Calculated properties

compound	case	method	remark	¹³C Fermi contact term a [MHz]	axial component b of the carbon-13 hyperfine tensor (A∥ = a + 2b) [MHz]
4H-carborundum	interstitial C complexed with P substituting for Si (C$_{\mathrm{i}}$–P$_{\mathrm{Si}}$), 4H polytype, charge +1, spin 1, on the hexagonal site of Si, about Cs symmetry, nucleus: C with 1 P at 1.82 Å and 3 Si at 1.92 to 1.94 Å, 3.3 Å from the atom with the most spin, mean of 2 alike	r²SCAN on HSE06 geometries	in a test radical the isotropic part was over 25% off the all-electron value	16.9	1.81